CuTiHf [P4/mmm] | PBEsol (remark: without LO-TO splitting) | highest Γ-point phonon frequency: 259 1/cm
AlAgPtRu [F-43m] | r2SCAN (remark: without LO-TO splitting) | highest Γ-point phonon frequency: 250 1/cm
anti-K2NiF4-type Sr4Sb2O | PBEsol (remark: without LO-TO splitting) | highest Γ-point phonon frequency: 296 1/cm
MoTiSi2C4 [P3m1], pressurized to 16 GPa | HSE06 (remark: without LO-TO splitting) | highest Γ-point phonon frequency: 870 1/cm